DFT results

crystal  space group  case  theory  remark  magnetic moment [Bohr magnetons per atom]
Co2Pt6Ni  Fmmm  -  N12  -  0.7
Cr2GeN  P63/mmc  fixed Ti2GeN cell  DFT-PBEsol  -  0.4
V2GeO6  C2/m  spins alternating (010) planes  DFT-HSE06  -  0.0
cadmium strontium manganese oxide (CdSr2MnO5)  Immm  -  vdW-DF2  not the ground state  0.3
intermetallic Nb3Fe2Au  P4/mmm  -  MS-PBEl  -  0.3
MnSe  P63/mmc  spins 90° spiral  DFT-PBEsol  -  0.0
HfZrCo2Au2Zn2  P-4m2  -  TM  -  0.4
Li5CoSeO2  P4/mmm  -  DFT-HSE06  -  0.2
HgVS2  Pmc21  spins ferromagnetic  HSE06+D3(BJ)  -  0.3
intermetallic MnFe2  Fmmm  biaxially strained by -0.8% in the (001) plane  DFT-r2SCAN  -  1.8
intermetallic W2Ru7Co  P3m1  -  HSEsol  -  0.2
intermetallic TiMn2  Fd-3m  parallel (FM) spin order  DFT-PBEsol  -  0.3
FePt2Ag  P4/mmm  -  PBEsol+SOC  -  0.9
TiCoPtAl  F-43m  +2.4% uniaxial strain along [001], other dimensions held  DFT-PBEsol  -  0.4
lithium lanthanum iron oxide (LiLa2FeO6)  R-3  +0.75% uniaxial strain parallel to [0001]  WC  not the ground state  0.3
intermetallic MnPd5  Cmmm  -  DFT-PBEsol  -  0.8
MoFeGa  Imm2  spins parallel  DFT-PBEsol  -  0.0
aluminum cobalt fluoride (AlCoF6)  R-3  -  DFT-HSE06  -  0.5
tantalum iron boride (Ta4Fe2B)  Fd-3m  -  DFT-PBE  -  0.0
Sr2FeTaO6  Fm-3m  -  WC  -  0.5
manganese titanium antimonide (MnTiSb2)  P-3m1  120° magnetic spiral  DFT-r2SCAN  -  0.0
intermetallic MnPd2Al4  R-3m  (10-11)-layered antiferromagnetic order  DFT-HSE06  -  0.0
intermetallic MnCu14Sn  P4/mmm  fixed MnNi14Sn cell  DFT-PBEsol  -  0.2
intermetallic Ag3Co5  Pmm2  -  DFT-r2SCAN  -  1.2
magnesium vanadium zirconium oxide (MgV2ZrO6)  R3  ferromagnetic  DFT-r2SCAN  -  0.4
intermetallic RuCo2PdNi4  P-4m2  -  DFT-r2SCAN  -  1.1
intermetallic CoPdAu2In  P3m1  -  DFT (LDA)  -  0.0
FeAlSn  I4mm  +2.25% biaxial strain in the (001) plane, other dimensions held  LAK  -  0.6
intermetallic MnFe3  R-3m  +2.4% uniaxial strain parallel to [0001]  DFT (LDA)  -  1.7
ZnMnO3  Cmcm  -  DFT-r2SCAN  -  0.6
intermetallic PtCo3Ag3Cu  P-4m2  -  LAK  -  0.8
C18H19I2FeN6O3S2  Cc  -  DFT (LDA)  -  0.1